Calculated properties

AlNSc2Ti [P4/mmm] / r2SCAN / ρ0λ along c: 12.82 10⁻¹⁶ Ω m²
InTiZr [P6_3/mmc] / r2SCAN / ρ0λ along c: 7.528 10⁻¹⁶ Ω m²
AlRu [P4/mmm] / r2SCAN / ρ0λ along c: 5.546 10⁻¹⁶ Ω m²
BaRh3Sn2 [P6/mmm] / PBEsol / ρ0λ along c: 9.664 10⁻¹⁶ Ω m² / Poisson's ratio νH in the Hill approximation: 0.270 / aggregate compressional wave velocity VP: 4.705 km/s / polycrystalline transverse sound velocity: 2.640 km/s / Debye temperature ΘD from the average sound velocity: 319.5 K
Ag2Ge2Sr [I4/mmm] / PBEsol / ρ0λ along c: 10.73 10⁻¹⁶ Ω m²
HfCo2Si2 [I4/mmm] / PBEsol / ρ0λ along c: 8.123 10⁻¹⁶ Ω m²
CaY2SnO [P4/mmm] / r2SCAN / ρ0λ along c: 13.61 10⁻¹⁶ Ω m²
C2Ta3 [R-3m] / r2SCAN / ρ0λ along c: 9.073 10⁻¹⁶ Ω m²
AgPd3Ti2 [P4mm], cell parameters taken from Hf2Pd3Ag / PBEsol / ρ0λ along c: 29.59 10⁻¹⁶ Ω m²
AuBaGe [P6_3/mmc] / r2SCAN / ρ0λ along c: 60.03 10⁻¹⁶ Ω m²
NbPt2Zn3 [P4/mmm], on the lattice of NbNi2Zn3 / r2SCAN / ρ0λ along c: 17.82 10⁻¹⁶ Ω m²
AlB2 [P6/mmm] / LDA / ρ0λ along c: 6.793 10⁻¹⁶ Ω m²
Ag2AlAu2 [I4/mmm], cell parameters taken from Pd2Ag2Al / PBEsol / ρ0λ along c: 11.23 10⁻¹⁶ Ω m²
ordered Ca0.2Sr0.8 [R-3m] / r2SCAN / ρ0λ along c: 36.50 10⁻¹⁶ Ω m²
Cu2Ru3W [P4/mmm] / r2SCAN / ρ0λ along c: 11.01 10⁻¹⁶ Ω m²
BaGaSi2Zn [I-4m2] / r2SCAN / ρ0λ along c: 68.46 10⁻¹⁶ Ω m²